Calculated properties

Calculations on amorphous B<sub>0.7</sub>Na<sub>0.3</sub>O<sub>x</sub> with r2SCAN+rVV10 (remark: a learned potential made the glass) yield an average bond length of 1.844 angstrom and a formation energy E<sub>f</sub> of -2.47 eV atom⁻¹.